Computed values

HSE06 hybrid DFT predicts that the Tc<sub>C</sub> defect in diamond (C) (charge +1, spin 1, about Td symmetry, nucleus: C with 4 C at 1.52 to 1.54 Å, 5.06 Å from the atom with the most spin, mean of 12 alike) has a ¹³C Fermi contact term a of 0.66 MHz, a ¹³C anisotropic hyperfine parameter b (A∥ = a + 2b) of 0.17 MHz and a net unpaired spin inside the atomic Voronoi polyhedron of 0.001 electrons.
r2SCAN meta-GGA predicts that trigonal La<sub>2</sub>O<sub>3</sub> (P-3m1, #164) (A-type structure, in tension along [2-1-10], other stresses relaxed) (remark: past the first instability in r2SCAN) has a stiffness of the softest long-wavelength acoustic mode at a tensile strain of 7.5% of 10.8 GPa, a stiffness of the softest long-wavelength acoustic mode at a tensile strain of 10% of 8.4 GPa, a stiffness of the softest long-wavelength acoustic mode at a tensile strain of 15% of 4.0 GPa and a stiffness of the softest long-wavelength acoustic mode at a tensile strain of 25% of -3.8 GPa.
TASK on r²SCAN geometries gives InAlP2 (P-4m2) with Ge on 12.5% of the In sites (1.4×10²¹ cm⁻³) (ordered alloy, periodic array of neutral dopants, at the undoped r2SCAN lattice, no spin-orbit coupling) (remark: not checked against measurements) a Ge character of the CBM of 11 % and a CBM spin splitting (minority − majority) of 0.077 eV.
r²SCAN molecular dynamics gives one impact of a neutral 25 eV Xe atom on bare Mo(110) (incident along the normal, aimed at a point 0.1 Å from the highest Mo atom, on a line that passes 0.10 Å from Mo at the top and 1.47 Å from Mo 2.1 Å below the top, slab at 0 K) (remark: the total energy wasn't well conserved; one trajectory, not a mean) a largest recoil energy imparted to any one molybdenum atom of the target of 16.54 eV.
ωB97M-V/C-PCM//B3LYP-D4 predicts that the aqueous cleavage of the Si-O bond of Si(OH)2F-OSi(OH)3 (a cluster model of SiO2) by water (1 further explicit water, in pure water, an alternative to the lowest path found, associative path) (remark: this method missed its lab check) has a Gibbs free energy barrier at 25 °C (largest rise from the reactants or any preceding minimum) of 85.6 kJ/mol.
HSE06 hybrid DFT gives Al adatom on freestanding monolayer 1T-SnS<sub>2</sub> (remark: a further charge may be stable; a charge is only barely stable) a preferred charge state when the Fermi level lies at the middle of the band gap of 1 e, a stable charge state, max. of 2 e and a lowest stable charge state of -1 e.
RPBE on r²SCAN+rVV10 geometries predicts that one W atom on free-standing monolayer 1H-MoS2 with two neighbouring empty S columns (remark: the same calculation in r2SCAN+rVV10 missed its lab check; at its deepest site the atom has taken the place of one Mo, which it pushed off) has an E<sub>ads</sub> at the most favorable site, referenced to the isolated atom, positive for binding of 5.79 eV and an energy at the most stable site relative to an adatom on the pristine sheet of -4.49 eV.
HSE06 hybrid DFT gives the Bi<sub>B</sub> defect in c-BAs (net spin 1 μB at charge +1 and 0 μB at charge 0) a total mass-weighted distortion ΔQ (+1/0) of 5.54 amu^½ Å and a maximum ionic displacement between the +1 and 0 charge states of 0.40 Å.
r2SCAN meta-GGA predicts that an additional nickel atom in the amorphous Al<sub>2</sub>SiO<sub>5</sub> matrix (charge +1, Fermi level at mid-gap, mean over cells' lowest sites) (remark: not checked against measurements; a learned potential made the glass) has a dissolution energy relative to bulk Ni of 1.52 eV and a solution energy relative to an isolated Ni atom of -3.07 eV.
r²SCAN+rVV10 predicts that SiH<sub>2</sub>Cl<sub>2</sub> on zinc-blende ZnS(110) covered by one H<sub>2</sub>S per top-layer Zn, one third dissociated to SH + H (coverage 0.82 per nm², intact) (remark: not checked against measurements) has an E<sub>ad</sub> (negative values indicate attraction to the surface) of -0.42 eV.
r2SCAN meta-GGA predicts that an O atom (neighbours Ga at 1.91 Å (which has 4 O), Ga at 2.04 Å (5 O), In at 2.20 Å (6 O); 3.63 Å from the defect) at interstitial H (charge -1; as H on metal; nearest metals Ga at 1.7 Å, In at 2.1 Å, Ga at 2.5 Å, Ga at 3.1 Å and Ga at 3.4 Å) in amorphous In-Ga oxide (In:Ga = 1:2) (remark: not checked against measurements; a learned potential made the glass; usually not the lowest form at this charge; without the cell's charged background, about 0.2 eV higher per unit of positive charge; with the core hole its sign may differ) has a ΔE<sub>B</sub>(O 1s, initial state) with respect to the pristine-film O average of -0.69 eV and an initial-state chemical shift of the O 1s XPS binding energy from the same atom's defect-free value of -0.58 eV.
r2SCAN meta-GGA gives an O vacancy with added 2 H near the interface of amorphous Al2O3 on ZnO(11-20) (0.5 Å into the ZnO from interface 1) (remark: one site in one model; the passivant doesn't stay bonded at the defect; a nearby site is lower; a lower state of another sort isn't counted; not checked against measurements) an E<sub>bind</sub> (positive = bound) referenced to 2 H atoms in vacuum, E<sub>F</sub> = E<sub>V</sub> of ZnO of 7.33 eV.